{"formula": "monoclinic hafnium oxide", "sg": "P2₁/c", "case": "Hf-site Hg (HgHf), ground-state structure at each charge state q", "xc": "hybrid DFT (HSE06)", "remark": "not checked against measurements", "ΔV_rel (q = -1, EF = EV) [Å3]": 8.3, "charge-state -1 relaxation volume, Fermi level pinned to the conduction band edge [Å3]": 8.2}
{"formula": "monoclinic zirconia", "sg": "P2₁/c", "case": "F-Si pair (FO–SiZr), ground-state structure at each charge state q", "xc": "DD-r2SCAN", "remark": "not checked against measurements", "ΔV_rel (q = +1, EF = EV) [Å3]": -2.7, "charge-state +1 relaxation volume, Fermi level pinned to the conduction band edge [Å3]": -2.4, "dE_f/dε_∥ ((001) biaxial strain, tension positive, charge state +1, EF = E_VBM) [meV/%]": 215, "linear coefficient of E_f(ε) for uniaxial stress in the [100] direction, ε > 0 in tension, charge state +1, εF at the VBM [meV/%]": 61}
{"formula": "aluminum nitride", "sg": "F4̄3m", "case": "substitutional Tl on the Al site at the (111) intrinsic stacking fault, net charge 0 e", "xc": "r2SCAN (VASP)", "defect relaxation volume away from the fault, in the bulk-like region [Å3]": 11.1}
{"formula": "C", "sg": "Fd-3m", "case": "B on C's site next to B on C's site, in its lowest form at each charge", "xc": "DD-r2SCAN", "Ω_rel at q = 0 [Å3]": 4.3, "dE_f/dε for biaxial strain in the (001) plane, tension positive, q = 0 [meV/%]": -227, "strain derivative of the defect formation energy for uniaxial stress along [110] (tensile strain positive), charge state 0, minimum over defect orientations [meV/%]": -137, "highest slope of formation energy vs. tensile strain among defect orientations, uniaxial stress along [110], charge 0 [meV/%]": -87}